| Crystal | Space group | System | Theory | Remark | Substitution energy E_sub [eV] |
|---|---|---|---|---|---|
| In₄Ga₂Te₃Se₃ | Cm | As atom occupying a Te lattice site (As_Te) (next to 2 Ga and 1 In), site fraction 1/9 | rVV10 | - | 0.80 |
| Mg-Cu-Ga compound Mg₂Cu₃Ga | P6₃/mmc | Sn atom occupying a Ga lattice site (Sn_Ga), site fraction 1/6 | PBEsol | - | 0.45 |
| In₂PBi | I4̄2d | Sn atom occupying a Bi lattice site (Sn_Bi), site fraction 1/8 | r2SCAN+D3(BJ)-ATM | - | 0.70 |
| Ge₅Si₉C₂ | Cm | Pb atom occupying a Si lattice site (Pb_Si) (site 6 of 9), site fraction 1/27 | PET-MAD-S 1.6 (machine-learned potential) | - | 1.77 |
| Mg-Ir-Zn-Ga compound MgIr₄Zn₂Ga | P4/mmm | Si atom occupying a Ga lattice site (Si_Ga), site fraction 1/4 | r2SCAN | - | -1.08 |
| Mo₃SnS₇Te | P3m1 | Cr atom occupying a Mo lattice site (Cr_Mo) (site 1 of 3), site fraction 1/9 | r2SCAN+rVV10 | - | 1.15 |
| alpha-GeTe | - | Ag atom occupying a Ge lattice site (Ag_Ge), site fraction 1/16 | r2SCAN | - | 0.02 |
| HfTaB4 | P6/mmm | V substituting for Hf, 1 in 4 | r2SCAN+rVV10 | - | 1.30 |
| In₆N₃PAs₂ | Cm | O atom occupying a N lattice site (O_N) (site 2 of 3), site fraction 1/9 | r2SCAN | doubtful | -2.53 |
| Mn-Co-Al compound Mn₂CoAl | F4̄3m | Li atom occupying a Mn lattice site (Li_Mn) (next to 4 Co and 4 Mn), site fraction 1/16 | r2SCAN+rVV10 | doubtful | 0.48 |
| Ti-Fe-Ir-Ga compound TiFeIrGa | F4̄3m | Pd atom occupying an Ir lattice site (Pd_Ir), site fraction 1/8 | PBEsol | - | 0.78 |
| tungsten boride WB | C2/c | Ir atom occupying a W lattice site (Ir_W), site fraction 1/14 | SOGGA | doubtful: it includes the strain energy of another functional's geometry | 1.47 |